formula; space group; method; calculated minimum direct band gap [eV]
ordered Ag₂Te₀.₅Se₀.₅; P4mm; HSEsol; 2.459